First-principles data

[r2SCAN] BLa₂Pt₄ (space group No. 11): unscreened Drude ħω_p = 3.43 eV, smallest principal value of unscreened ħω_p = 1.80 eV, energy of the lowest-lying plasmon = 11.11 eV, total solar absorptance of an opaque surface = 45 %, luminous transmittance of a 10 nm thick film = 31 %, width of the hyperbolic frequency range = 0.00 eV
[r2SCAN] NiPd3Si4 (space group P21/m): unscreened Drude ħω_p = 5.07 eV, smallest principal value of unscreened ħω_p = 4.39 eV, energy of the lowest-lying plasmon = 20.04 eV, total solar absorptance of an opaque surface = 45 %, luminous transmittance of a 10 nm thick film = 25 %, width of the hyperbolic frequency range = 0.00 eV
[r2SCAN] Sc4Co3Ga16 (space group P4/mmm): unscreened Drude ħω_p = 2.75 eV, smallest principal value of unscreened ħω_p = 1.66 eV, energy of the lowest-lying plasmon = 14.95 eV, total solar absorptance of an opaque surface = 42 %, luminous transmittance of a 10 nm thick film = 15 %, width of the hyperbolic frequency range = 0.00 eV
[r2SCAN] B₂Ni₇Sc₃ (space group No. 194): unscreened Drude ħω_p = 3.11 eV, smallest principal value of unscreened ħω_p = 2.64 eV, energy of the lowest-lying plasmon = 9.86 eV, localized surface plasmon resonance quality factor −ε_1/ε_2 at 633 nm = 0.31, total solar absorptance of an opaque surface = 38 %, luminous transmittance of a 10 nm thick film = 24 %
[r2SCAN] RuSn₃Sr (space group No. 107): unscreened Drude ħω_p = 3.66 eV, smallest principal value of unscreened ħω_p = 3.55 eV, energy of the lowest-lying plasmon = 13.40 eV, localized surface plasmon resonance quality factor −ε_1/ε_2 at 633 nm = 0.14, total solar absorptance of an opaque surface = 44 %, luminous transmittance of a 10 nm thick film = 30 %
[r2SCAN] GaNb₂Pt (space group No. 47): unscreened Drude ħω_p = 5.33 eV, smallest principal value of unscreened ħω_p = 3.88 eV, energy of the lowest-lying plasmon = 16.27 eV, total solar absorptance of an opaque surface = 40 %, luminous transmittance of a 10 nm thick film = 17 %, width of the hyperbolic frequency range = 0.00 eV
[r2SCAN] Zr5RuSb3 (space group P63/mcm): unscreened Drude ħω_p = 2.52 eV, smallest principal value of unscreened ħω_p = 2.11 eV, energy of the lowest-lying plasmon = 17.23 eV, total solar absorptance of an opaque surface = 44 %, luminous transmittance of a 10 nm thick film = 20 %, width of the hyperbolic frequency range = 0.00 eV
[r2SCAN] AuIn₇Sr₂ (space group No. 99): unscreened Drude ħω_p = 4.44 eV, smallest principal value of unscreened ħω_p = 2.24 eV, energy of the lowest-lying plasmon = 10.96 eV, localized surface plasmon resonance quality factor −ε_1/ε_2 at 633 nm = 0.15, total solar absorptance of an opaque surface = 36 %, luminous transmittance of a 10 nm thick film = 18 %
[r2SCAN] Pt₂Ru (space group No. 139): unscreened Drude ħω_p = 6.73 eV, smallest principal value of unscreened ħω_p = 5.32 eV, localized surface plasmon resonance quality factor −ε_1/ε_2 at 633 nm = 0.88, total solar absorptance of an opaque surface = 21 %, luminous transmittance of a 10 nm thick film = 12 %, width of the hyperbolic frequency range = 0.00 eV
[r2SCAN] InPd₅Sc₃ (space group No. 193): unscreened Drude ħω_p = 3.67 eV, smallest principal value of unscreened ħω_p = 3.59 eV, energy of the lowest-lying plasmon = 10.83 eV, localized surface plasmon resonance quality factor −ε_1/ε_2 at 633 nm = 0.21, total solar absorptance of an opaque surface = 39 %, luminous transmittance of a 10 nm thick film = 38 %
[r2SCAN] BGa₂Ir₂Sr₂ (space group No. 12): unscreened Drude ħω_p = 3.19 eV, smallest principal value of unscreened ħω_p = 2.39 eV, energy of the lowest-lying plasmon = 13.84 eV, total solar absorptance of an opaque surface = 53 %, luminous transmittance of a 10 nm thick film = 36 %, width of the hyperbolic frequency range = 0.00 eV
[r2SCAN] Ag₂PdPt (space group No. 160): unscreened Drude ħω_p = 6.61 eV, smallest principal value of unscreened ħω_p = 5.40 eV, localized surface plasmon resonance quality factor −ε_1/ε_2 at 633 nm = 0.51, total solar absorptance of an opaque surface = 33 %, luminous transmittance of a 10 nm thick film = 30 %, width of the hyperbolic frequency range = 0.00 eV